| formula | symmetry | system | theory | result |
|---|---|---|---|---|
| cubic Mg4SSe3 | Pm-3m | under 9 GPa | DFT-PBEsol | lowest optical phonon frequency at Γ (imaginary shown as negative) 76.60 cm⁻¹; κl,avg (300 K) 20.05 W/(m K); average lattice thermal conductivity of the isotopically pure crystal at 300 K 20.97 W/(m K) |
| rhombohedral ZnHgCd2S4 | R3m | under uniaxial strain of +2% in the [1-100] direction | DFT-HSE06 | calculated electronic band gap 1.52 eV |
| Sc2GaN3 | P2/m | - | DFT-PBEsol | bulk modulus B 210 GPa |
| rhombohedral Cd4STe3 | R3m | - | optPBE-vdW | cell volume per atom 33.9 Å³/atom |
| orthorhombic ZnHgMgTe3 | Pmm2 | - | PET-OMat-S (machine-learned potential) | cell volume per atom 33.5 Å³/atom |
| alpha-zirconium monosilicide | Pnma | - | DFT-r2SCAN | density of states within about 0.4 eV of the Fermi energy 0.292 states/eV per atom |
| monoclinic ZrGaN2 | C2/m | - | DFT-PBEsol | calculated electronic band gap 0.00 eV |
| rhombohedral InAu3Sc4 | R-3m | under 3 GPa | DFT-PBEsol | calculated electronic band gap 0.00 eV |
| tetragonal Be4RbAs3 | P4/mmm | fixed KBe4As3 cell | PBEsol0 | calculated minimum direct energy gap 2.067 eV |
| rhombohedral HgMgAg2F6 | R3 | fixed Na2MgHgF6 cell | DFT-HSE06 | calculated electronic band gap 3.07 eV |
| cubic RuYK2O6 | Fm-3m | - | DFT-r2SCAN | cell volume per atom 13.9 Å³/atom |
| tetragonal HgMgTe2 | P-4m2 | under biaxial strain of -1% in the (001) plane | B3LYP+SOC | lowest optical phonon frequency at Γ (imaginary shown as negative) 36.00 cm⁻¹ |
| tetragonal InPtCa2 | P4/mmm | - | PET-MAD-S 1.6 (machine-learned potential) | elastic stiffness constant C44 39.16 GPa; VRH Poisson's ratio 0.294; longitudinal sound speed in the polycrystalline material 3.494 km/s; shear sound speed (polycrystalline) 1.888 km/s; ΘD (elastic) 216.7 K |
| hexagonal ZnCaGe | P63/mmc | - | DFT-PBEsol | density of states within about 0.2 eV of the Fermi energy 0.201 states/eV per atom; polarization-averaged intraband plasma energy 1.718 eV; free-carrier plasma energy in the ab plane 1.968 eV; ħω_p,c 1.052 eV; direction-averaged ρλ 82.01 10⁻¹⁶ Ω m²; ab-plane ρ × λ 73.28 10⁻¹⁶ Ω m² |
| monoclinic cadmium metatantalate | C2/m | - | SevenNet-l3i5 (machine-learned potential) | polycrystalline shear modulus in the Voigt-Reuss-Hill approximation 43.91 GPa; modulus of elasticity (Hill average) 115.3 GPa; VRH Poisson's ratio 0.313; longitudinal sound speed in the polycrystalline material 4.610 km/s; shear sound speed (polycrystalline) 2.404 km/s; ΘD (elastic) 333.4 K |
| monoclinic Al6WMoTi4 | C2/m | - | DFT-HSE06 | lowest optical phonon frequency at Γ (imaginary shown as negative) 120.5 cm⁻¹ |